r²SCAN predicts that the (11-20) surface of Mg2Cd3S5 (space group R-3m) (7.5 Å film) has a mean nearest-neighbour (NN) spacing of 2.500 Å, a film thickness t from the outermost nuclear positions of 5.958 Å and a smallest interatomic separation of 2.421 Å.